* amorphous Zr0.58Pb0.37Ba0.05O1.58: r2SCAN (remark: a learned potential made the glass) static dielectric constant ε_0 23.255
* amorphous Si0.4N0.35H0.25 (mass density 2.564 g cm⁻³): r²SCAN+rVV10 (remark: a learned potential made the glass) mean Born effective charge of hydrogen -0.50 e, mean Born effective charge of nitrogen -2.61 e, mean Born effective charge of silicon 2.60 e
* amorphous Sn70Mg30 oxide: r²SCAN+rVV10 (remark: a learned potential made the glass) mass density (ρ) 5.840 g cm⁻³, Young modulus 131.439 GPa, mean cation coordination number 5.659, average nearest-neighbor bond length 2.063 angstrom, energy of formation from the elements -2.022 eV atom⁻¹
* amorphous Zr60Nb40 oxide: r²SCAN+rVV10 (remark: a learned potential made the glass; this method failed its lab check; its conductivities tend to be low) AF thermal conductivity at 100 K 0.463 W/(m·K), AF thermal conductivity at 150 K 0.656 W/(m·K), AF thermal conductivity at 200 K 0.794 W/(m·K), AF thermal conductivity at 250 K 0.892 W/(m·K), AF thermal conductivity at 400 K 1.05 W/(m·K), AF thermal conductivity at 500 K 1.10 W/(m·K)
* amorphous In0.39Sn0.39Ge0.22O1.805: r²SCAN+rVV10 (remark: a learned potential made the glass) Cahill-Watson-Pohl minimum thermal conductivity at T = 300 K 0.94 W/(m·K), κ_min (Cahill-Pohl, high-T limit) 1.1 W/(m·K), longitudinal sound velocity v_l 5.14 km/s, v_T 2.64 km/s
* amorphous Ge29Sb16Si24Te31: r²SCAN+rVV10 (remark: a learned potential made the glass; its conductivities tend to be high) Cahill-Watson-Pohl minimum thermal conductivity at T = 300 K 0.39 W/(m·K), κ_min (Cahill-Pohl, high-T limit) 0.40 W/(m·K), longitudinal sound velocity v_l 3.13 km/s, v_T 1.78 km/s
* amorphous Si0.69Ba0.25Al0.06O1.72: r²SCAN with HSE06's shift (remark: a learned potential made the glass) calculated Tauc gap 6.260 eV, refractive index at 633 nm 1.569
* amorphous Hf53Zr26Al13Ba8 oxynitride with 28% N: r²SCAN+rVV10 (remark: a learned potential made the glass) mass density (ρ) 7.474 g cm⁻³, Young modulus 141.612 GPa, mean cation coordination number 5.960, average nearest-neighbor bond length 2.176 angstrom, energy of formation from the elements -3.023 eV atom⁻¹
* amorphous Ge10Te60Se30: r²SCAN+rVV10 (remark: a learned potential made the glass) c_v (harmonic, 100 K) 0.183 J/g·K, c_v (harmonic, 150 K) 0.206 J/g·K, c_v (harmonic, 200 K) 0.216 J/g·K, c_v (harmonic, 250 K) 0.221 J/g·K, c_v (harmonic, 300 K) 0.224 J/g·K, c_v (harmonic, 400 K) 0.228 J/g·K
* amorphous Si60Al40 oxide: r²SCAN+rVV10 (remark: a learned potential made the glass; this method failed its lab check; its conductivities tend to be low) thermal conductivity (Allen-Feldman, 300 K) 0.931 W/(m·K), thermal diffusivity α at 300 K 0.509 mm²/s
* amorphous Sn68In32 oxide: r²SCAN+rVV10 (remark: a learned potential made the glass; this method failed its lab check; its conductivities tend to be low) thermal conductivity (Allen-Feldman, 300 K) 0.804 W/(m·K), thermal diffusivity α at 300 K 0.326 mm²/s
* amorphous Ta0.51Ba0.25Si0.17Zr0.07O2.005: r²SCAN+rVV10 (remark: a learned potential made the glass) c_v (harmonic, 500 K) 0.387 J/g·K, c_v (harmonic, 600 K) 0.401 J/g·K